DFT results

amorphous In-Ga-Zn-O (In:Ga:Zn = 10:1:1), O atom (bonded to 4 In; to 3 In without the defect; 2.64 Å from the defect) at an O vacancy holding two H (charge 0; as two H on metals; the missing O was bonded to 4 In; nearest metals In at 2.1 Å, In at 2.2 Å, In at 2.3 Å, In at 2.3 Å and In at 3.4 Å) / LAK on r2SCAN geometries (remark: such values missed their lab check; a learned potential made the glass) / ¹⁷O quadrupolar coupling constant C_Q: 2.09 MHz
α-quartz silica [P3221, #154], complex of a F atom occupying an O lattice site and a B atom occupying a Si lattice site, charge -1, spin 1/2, about C1 symmetry, nucleus: O with 2 Si at 1.60 to 1.65 Å, 1.65 Å from the atom with the most spin, the lower in isotropic coupling's size of 2 such / r2SCAN on HSE06 geometries (remark: this charge is never the stable one) / ¹⁷O NQCC: -5.37 MHz / spin density integrated over the atom's Voronoi cell: 0.038 electrons